Computed values

When monoclinic P21/c Hf0.5Zr0.5O2 with 6.25% cation-site Ga doping and 1.56% of O sites vacant for charge compensation (-1% biaxial strain relative to the polar phase's (001) plane, lowest-energy orientation for this phase, one Hf15Zr15Ga2O63 SQS cell) is calculated with r2SCAN meta-GGA (remark: not checked against measurements), the minimum pseudocubic lattice parameter is 4.988 Å, the intermediate edge length of the pseudocubic cell is 5.211 Å and the long-axis lattice parameter of the pseudocubic cell is 5.329 Å. We ran DFT (PBEsol) on tetragonal (P42/nmc) HfO2:Cd with Cd at a cation-site fraction of 6.25% and compensating V_O at an O-site fraction of 3.12% (fully relaxed Hf30Cd2O62 supercell, one special quasi-random structure) (remark: not checked against measurements; the tetragonal cell is distorted, and is tetragonal only on average) and found that its minimum pseudocubic lattice parameter is 5.086 Å, its intermediate edge length of the pseudocubic cell is 5.087 Å and its long-axis lattice parameter of the pseudocubic cell is 5.127 Å. We ran r²SCAN+rVV10 on tetragonal (P42/nmc) ZrO2:Sr with Sr at a cation-site fraction of 6.25% and compensating V_O at an O-site fraction of 3.12% (0% biaxial strain relative to the polar phase's (111) plane, lowest-energy orientation for this phase, one Zr30Sr2O62 SQS cell) (remark: not checked against measurements) and found that its minimum pseudocubic lattice parameter is 5.102 Å, its intermediate edge length of the pseudocubic cell is 5.133 Å and its long-axis lattice parameter of the pseudocubic cell is 5.202 Å. We ran r2SCAN meta-GGA on antipolar orthorhombic (Pbca) Hf0.5Zr0.5O2 (clamped to the polar phase's (001) plane at +2% biaxial strain, in its own lowest orientation, one quasi-random Hf16Zr16O64 cell) (remark: not checked against measurements) and found that its minimum pseudocubic lattice parameter is 4.948 Å, its intermediate edge length of the pseudocubic cell is 5.152 Å and its long-axis lattice parameter of the pseudocubic cell is 5.372 Å.